## amorphous indium-zinc oxide (2:1 In:Zn), In atom (bonded to 5 O; to 6 O without the defect; 2.37 Å from the defect) at an O vacancy (charge +2; the missing O was bonded to 4 In; nearest metals In at 2.4 Å, In at 2.4 Å, In at 2.7 Å, In at 2.9 Å and Zn at 3.6 Å)
DFT (r2SCAN) results
remark: not checked against measurements; a learned potential made the glass; without the cell's charged background, about 0.2 eV higher per unit of positive charge; with the core hole its sign may differ
initial-state In 1s core-level shift (CLS) from the mean In binding energy in the defect-free film: 0.33 eV
ΔE_B(In 1s, initial state) with respect to the same site in the defect-free cell: 0.30 eV

## Ta(CH3O)2(NH2)(a) + H(a) → Ta(CH3O)(NH2)(a) + CH3OH(a) on an ε-TaN(10-11) slab terminated by N atoms
harmonic transition-state theory on optB88-vdW//rev-vdW-DF2 results
remark: the same calculation in rev-vdW-DF2 missed its lab check on barriers; probably too high; only an estimate, as no saddle converged
common logarithm of the rate constant of the forward reaction in s⁻¹ per site, at 200 °C and unit coverages: -2.1
common logarithm of the rate constant of the forward reaction in s⁻¹ per site, at 300 °C and unit coverages: 0.9
common logarithm of the rate constant of the forward reaction in s⁻¹ per site, at 400 °C and unit coverages: 3.0
log10 of the reverse rate constant in s⁻¹ at 300 °C, per site at unit coverages: 13.1

## the reaction MoO2Cl2* → MoO2Cl* + Cl* on Mo(321) precovered with 12.6 NH per nm², 1.11 nm² cell
harmonic transition-state theory on r2SCAN+rVV10//rev-vdW-DF2 results
remark: the same calculation in rev-vdW-DF2 missed its lab check on clean surfaces' barriers; the saddle has no imaginary mode on a rigid slab; may be too fast, as any rise to the separated fragments isn't counted
decadic logarithm of the reactive sticking coefficient at 300 °C in the absence of blocking by the layer: 0.0

## HfO2 [Pca21], W on Hf's site, net spin 3 μB at charge -1 and 2 μB at charge -2
HISS results
remark: one charge is never the lowest (negative U); from an extrapolated curve; such values missed their lab check
structural relaxation energy of the q = -2 state from the atomic positions of the q = -1 state: 1.33 eV
electron–phonon coupling strength (Huang–Rhys factor) in charge state -2, from the geometry of charge state -1: 46

## lone Mn adatom at a square-microfaceted A step on Pt(111)
transition-state theory on r2SCAN+rVV10 with PBEsol's prefactor results
remark: this method missed its lab check on barriers; the slab's magnetism may be an artefact
downhill hop rate across the step edge, per path, 25 °C: 1.4e+06 s⁻¹
downhill hop rate across the step edge, per path, 100 °C: 2.5e+07 s⁻¹
downhill hop rate across the step edge, per path, 250 °C: 6.7e+08 s⁻¹
downhill hop rate across the step edge, per path, 400 °C: 4.2e+09 s⁻¹

## TS2 (Si–Ge hydrolysis assisted by NH3, SiGe model cluster SiH3-GeH3, aqueous phase), 3 further explicit waters, etchant at 1 mol/L, direct path with no adduct; at this point: H transfer
ωB97M-V/SMD//B3LYP-D4 results
IAO charge on the central Si atom: 1.01 e
IAO partial charge of the leaving germanium atom: -0.12 e

## hexagonal lanthanum sesquioxide [P-3m1], Ti-on-La substitution, overall spin moment 0 μB when the defect charge is +1, 1 μB when it is 0
DD-r2SCAN results
remark: the carrier changes its orbital on the way; from an extrapolated curve; such barriers missed their lab check, and real ones can be far lower
classical electron capture barrier at charge +1 from the configuration coordinate diagram: 0.00 eV

## Ga_Ti in the outermost atomic layer of Ti(0001)
BEEF-vdW on rescaled rev-vdW-DF2 geometries results
remark: the same calculation in rev-vdW-DF2 missed its lab check on pure metals; magnetic, but relaxed without spin; not fully relaxed
E_subst for Ga replacing Ti, with μ(Ga) = E(GaH3, gas) − (3/2)E(H2, gas) and μ(Ti) = E(solid Ti) per atom: -2.99 eV
seg. energy (ref. like site at depth 4.5 Å, negative favors this site): -0.53 eV